DFT-PBEsol predicts that CaAuBi2 intermetallic (No. 139) has a bulk modulus of 56 GPa.

DFT-PBEsol gives BaCaZnBi2 intermetallic (No. 36) a bulk modulus of 35 GPa.

DFT-PBEsol predicts that titanium aluminum oxide (Ti3AlO) (No. 63) has a bulk modulus of 153 GPa.

rVV10 predicts that TaNbSn2S4Se4 (No. 2) has a bulk modulus of 37 GPa.

DFT-PBEsol predicts that lanthanum gallium oxide (La3GaO) (No. 123) has a bulk modulus of 59 GPa.

DFT-PBEsol gives barium lanthanum arsenide (BaLaAs) (No. 69) (remark: doubtful: it relaxed to a cell whose proportions differ from the given one's by over 8%) a bulk modulus of 38 GPa.

DFT (LDA) gives Zr6Co4AgAu intermetallic (No. 139) a bulk modulus of 160 GPa.

PET-OMat-S (machine-learned potential) gives Y3IrAg2 (P-3m1) a bulk modulus of 83 GPa.

SevenNet-l3i5 (machine-learned potential) predicts that LaPd2Ga intermetallic (No. 166) has a bulk modulus of 95 GPa.

DFT (LDA) gives calcium ruthenium hydride (Ca2RuH6) (No. 225) a bulk modulus of 66 GPa.

DFT-PBEsol predicts that hafnium zirconium nitride (HfZr3N) (No. 221) has a bulk modulus of 148 GPa.

PET-OMat-S (machine-learned potential) predicts that LaYCu2Si2 (P-3m1) has a bulk modulus of 87 GPa.

MACE-MPA-0 (machine-learned potential) predicts that CoNi2Al2 intermetallic (No. 139) has a bulk modulus of 165 GPa.

DFT-PBEsol gives MgIrZn2 intermetallic (No. 139) a bulk modulus of 138 GPa.

MACE-MPA-0 (machine-learned potential) predicts that Mg2Cd2S3Te (No. 160) has a bulk modulus of 46 GPa.

PET-OMat-S (machine-learned potential) gives Mg5SSe4 (No. 71) a bulk modulus of 63 GPa.

DFT-PBEsol gives TiPtCu4 intermetallic (No. 216) a bulk modulus of 193 GPa.

DFT-HSE06 gives GaPTe2Se2 (P1) a bulk modulus of 17 GPa.

DFT-PBEsol gives BaAg2InSn (Imm2) a bulk modulus of 54 GPa.

SevenNet-l3i5 (machine-learned potential) predicts that V3Rh5 intermetallic (No. 38) has a bulk modulus of 224 GPa.

DFT-PBEsol predicts that Y2Cr3FeCo2C2 (Fmmm) (remark: not the ground state) has a bulk modulus of 173 GPa.

optB88-vdW predicts that AlB2N2P (No. 119) has a bulk modulus of 208 GPa.

DFT-PBEsol predicts that B5P2AsSb2 (Imm2) has a bulk modulus of 134 GPa.

PET-OMat-S (machine-learned potential) gives Fe2Co5Si (Pbam) a bulk modulus of 186 GPa.